First-principles data

Calculations on the gas-phase dissociative electron attachment e⁻ + SiMe2(OiPr) → SiMe(OiPr) + CH3⁻ with r2SCAN-D4//ωB97X-D3(BJ) (remark: not checked against measurements) yield an Eth (thermochemical, 0 K) of 2.41 eV.

With DD-RSH-CAM, we obtain for a Ge-for-Al substitution in ordered Sc0.125Al0.875N (Cm, #8) (ordered alloy, Wyckoff position 2a, coordinated by 4 N at an average distance of 1.91 Å) (remark: a further charge may be stable; this method missed its lab check) a highest stable charge q of 1 e.

With r2SCAN ΔSCF on r2SCAN+rVV10 geometries, we obtain for an O atom (bonded to C) of intact adsorbed tricarbonyl(1,3-cyclohexadiene)ruthenium on hydroxylated m-HfO2(-111) with terminal and bridging OH coverages of 2.3 and 2.3 nm⁻² (coverage = 0.76/nm2) (remark: its lab check passed, but had no case like this) an O 1s core-electron binding energy (CEBE) from the adsorbate-free substrate's vacuum level on a scale anchored to one measured line of 539.10 eV, an oxygen 1s core-electron binding energy shift (ΔCEBE) from the same level in the substrate of 3.89 eV, an initial-state term of ΔEB(O 1s) relative to the substrate line of 3.00 eV and a core-hole screening contribution to the O 1s BE shift relative to the substrate signal of 0.89 eV.

With r2SCAN+rVV10, we obtain for NO on NH-terminated TiN(111), with 1 ML NH in the next-layer N sites (intact molecule, surface coverage 1.08 nm^-2) (remark: not checked against measurements; an idealized termination; a bond of the surface opens) an adsorption energy, defined as E(adsorbate/surface) − E(surface) − E(free adsorbate) of -0.45 eV.

With r2SCAN on r2SCAN+rVV10 geometries, we obtain for an unsupported (112) nanosheet comprising 8 cationic layers of t-ZrO2 (P42/nmc) (indexing cell 3.6 × 3.6 × 5.2 Å, biaxial strain: +1.5%, adsorbates: none) (remark: not checked against measurements; it may have no barrier to the lower form; only metastable) a surface energy (mean of both faces, relative to the equally strained crystal) of 1.69 J/m2, a total energy referenced to the zero-strain bulk monoclinic phase (space group P21/c) of 590.4 meV per cation and a vacuum-level difference ΔE_vac between the two sides (absolute value) of 0.00 eV.

Calculations on Ti at the Mo(110)/TaN(0001) coincidence interface with N-terminated WC-type TaN (solute coverage 1 atom per 1.05 nm², 15:14 coincidence cell, 0.4° rotation, TaN strained 1.4% and -0.7%) with RPBE (remark: not checked against measurements; an idealized interface, with no sites tried inside the TaN) yield a solute segregation energy to the lowest-energy site from a substitutional site in bulk Mo (negative if bound) of -0.91 eV.

Calculations on a C-for-B substitution in cubic BP (charge-neutral paramagnetic centers with 1 unpaired electron, N_def = 1×10^20 cm^-3) with HSE06 (partly with r2SCAN force constants) + T-matrix and Boltzmann transport (remark: the same calculation in r2SCAN missed its lab check; leaves out scattering by the defect's spin or reorientation; from a small supercell, whose images affect the defect strongly) yield an average rate of phonon scattering by defects at 1.5 THz of 0.0092 ns⁻¹, an average rate of phonon scattering by defects at 2 THz of 0.029 ns⁻¹, an average rate of phonon scattering by defects at 3 THz of 0.15 ns⁻¹, an average rate of phonon scattering by defects at 4 THz of 0.47 ns⁻¹, an average rate of phonon scattering by defects at 6 THz of 2.8 ns⁻¹ and an average rate of phonon scattering by defects at 8 THz of 7.8 ns⁻¹.

Calculations on an interstitial F atom in W (Im-3m, #229) (ground-state site, F–W coordination number 4, fluorine uptake from HF with H2 evolution) with RPBE on rescaled r2SCAN geometries (remark: not checked against measurements) yield a solution energy E_sol excluding zero-point energy of 6.00 eV and a solution energy including r2SCAN zero-point energy of 5.99 eV.

Calculations on a Cl atom (in Cl4Mo; bonded to Mo, and to Ru of the surface; one of 2 alike) of the adsorbed product of the step MoCl5 → MoCl4* + Cl* on Ru(0001) (clean surface) (coverage = 0.99/nm2) with PBEsol ΔSCF on r2SCAN+rVV10 geometries (remark: its lab check passed, but had no case like this; the product may have lower forms) yield a Cl 2p3/2 core-level binding energy relative to EF (calibrated against one experimental peak) of 198.62 eV.

With HSE06+D3(BJ)//r2SCAN+rVV10, we obtain for a 4-atom iridium nucleus on the surface of monolayer MoTe2 (best structure from the search, no reaction with the substrate) (remark: the same calculation in r2SCAN+rVV10 missed its lab check; rests on an intact structure that is metastable against reacting with the surface; the program warned about an electronic state) an energy released per atom when isolated adatoms aggregate into the cluster (positive if exothermic) of 1.05 eV, a mean adsorption energy per atom relative to free atoms (positive = exothermic) of 4.47 eV and a binding energy relative to separate adsorbed clusters of 2 and 2 atoms (positive if bound) of 3.71 eV.

With r2SCAN+rVV10, we obtain for a tetragonal BaTiO3(001) thin film (space group P4mm) with platinum (001) top and bottom electrodes shorted together (9 cation planes thick, ending in BaO, fcc Pt strained to fit the film, abrupt single-domain model, at the interface that the polarization points away from) (remark: not checked against measurements) an area-normalised count of contacts from film oxygen to electrode platinum of 6.4 per nm², a minimum d(O–Pt) across the interface (film O, electrode Pt) of 2.08 angstrom, an interatomic distance averaged over O(film)···Pt(electrode) contacts of 2.08 angstrom, an area-normalised count of contacts from film barium to electrode platinum of 31.8 per nm², a minimum d(Ba–Pt) across the interface (film Ba, electrode Pt) of 2.90 angstrom and an interatomic distance averaged over Ba(film)···Pt(electrode) contacts of 3.57 angstrom.

With ωB97X-D3(BJ), we obtain for the initial complex formed between Rh(CH2CHCH2)(CO) and HI in the gas phase before the oxidative-addition step that yields RhH(CH2CHCH2)I(CO) (multiplicity = 1) a ΔS(298 K, 1 bar) relative to separated reactants of -137.4 J/(mol K) and a Hirshfeld charge of the first reactant fragment of -0.17 e.

Calculations on the reaction Mo(N(CH3)2)* → Mo(CH3NCH2)* + H* on Mo(110) with harmonic transition-state theory on RPBE//rev-vdW-DF2 yield a log10 of the rate constant of the forward reaction in s⁻¹ at 200 °C of 5.1, a log10 of the rate constant of the forward reaction in s⁻¹ at 300 °C of 6.4, a log10 of the rate constant of the forward reaction in s⁻¹ at 400 °C of 7.4 and a log10 of the reverse rate constant in s⁻¹ at 300 °C, per site at unit coverages of 0.9.

Calculations on the etch step (*N)3SiF + COF2(g) → (*N)2SiF2 + *N(COF) (COF2 breaking the Si-N back bond) on non-crystalline Si3N4 with areal densities of 4.3 fluorine atoms/nm² and 4.3 NH groups/nm² (Si site with initial bond lengths Si-F 1.58 Å and Si-N 1.73, 1.77, 1.80 Å, breaking the 1.77 Å bond, 1.16 nm² cell) with RPBE//r2SCAN+rVV10 (remark: not checked against measurements; one patch of a glass that a learned potential made; one site of one small amorphous model; the surface is metastable, as it has a lower form) yield a reactant adsorption energy (negative if bound) of 0.41 eV and a reaction energy ΔE at the best site identified (product minus isolated reactants) of -0.37 eV.

Calculations on gaseous WHCl4 (name: tetrachlorohydridotungsten) with B2GP-PLYP-D3(BJ)//ωB97X-D3(BJ) (remark: not checked against measurements) yield a vertical IP of 8.16 eV, an adiabatic IE of 8.00 eV, an EA_v of 2.35 eV, an electron affinity (adiabatic) of 3.00 eV and a vertical photodetachment energy of the anion of 3.45 eV.

With HSE06, we obtain for Cd2PdCa (Pnma, #62) (r2SCAN cell and atomic positions, with b > a > c) an average carrier speed at the Fermi level of 6.84 ×10⁵ m/s.

Calculations on the band of the bend of OH bonded to Hf and Si (mixed with the bend of OH bonded to Si; motion of the slab's own bonds; the higher in wavenumber of 2 such; 2 modes per cell) at the reacting site before the step Hf-O-H* + SiCl4 → Hf-O-SiCl3* + HCl (earlier: HfCl4 binds at O-H and loses Cl as HCl, then H2O replaces the grafted group's Cl with OH, releasing HCl (three times)) on hydroxylated α-cristobalite SiO2(101) (single silanols, 4.9 OH/nm²) (1.6 nm² per periodic cell) with rev-vdW-DF2 (remark: such values missed their lab check in r2SCAN+rVV10) yield an intensity-weighted average harmonic wavenumber of 980 cm⁻¹.

With r2SCAN-D4//ωB97X-D3(BJ), we obtain for the gas-phase dissociative electron attachment e⁻ + SiMe3(nBu) → SiMe2(nBu)⁻ + CH3 (remark: not checked against measurements) an Eth (thermochemical, 0 K) of 2.86 eV.

With r2SCAN-D4//ωB97X-D3(BJ), we obtain for H-atom loss on electron ionization of gaseous SiH2Br2 (products: SiHBr2⁺ + H + 2 e⁻) (remark: not checked against measurements) an Eth (thermochemical, 0 K) of 11.33 eV.

With ωB97M-V//ωB97X-D3(BJ), we obtain for gaseous Co(NH2)⁻ (anion of: amidocobalt) a ground state multiplicity M of 4.

With ωB97M-V/SMD//B3LYP-D4, we obtain for NH3-induced Si-Br cleavage in Si(SiH3)3-Br (halogen-etched Si cluster model, aqueous) (1 M etchant, 3 more waters treated explicitly, associative channel) (remark: this method missed its lab check; the change with temperature is unreliable) a Gibbs free energy barrier at 80 °C (largest rise from the reactants or any preceding minimum) of 49.9 kJ/mol and a log10 of the reaction rate per bond in 1/s from the Eyring equation at 80 °C with 1 M etchant of 5.5.

Calculations on a threefold-coordinated As with a dangling bond (bonded to one Al, one Ga and one In) near the interface of Al2O3 on As-terminated (001) In0.5Ga0.5As (1.1 Å into the In0.5Ga0.5As from interface 1, the upper As-terminated (001) face of In0.5Ga0.5As against Al2O3, total charge +1, reaction: As-H + H in a bond of the channel → bare As + H2) with r2SCAN (remark: one path at one site in one model; the bonds that change differ from those named; not checked against measurements) yield a barrier for the forward reaction of 1.26 eV, a reverse barrier of 0.98 eV and a reaction energy (negative = exothermic) of 0.29 eV.

With HSE06-D3(BJ)//r2SCAN+rVV10 with a ωB97M-V cluster correction, we obtain for the etch step (*Si)SiF3 + *Ge-F → *Si + *Ge + SiF4(g) (SiF4 leaving, with a neighbour's F; once the site has reacted with 2 F2; Ge in place of one of the site's Si neighbours) on Si(100)-(2×1) surface with every surface dimer terminated by one F per atom (1.18 nm² slab cell) (remark: not checked against measurements) a reaction energy excluding product desorption of -0.14 eV.

Calculations on a free-standing 0.68 nm thick (110) film of MoSi2 (I4/mmm, #139) (3 ML thick) with RPBE on rescaled r2SCAN geometries (remark: this method missed its lab check on elements' work functions) yield a work function of 4.06 eV.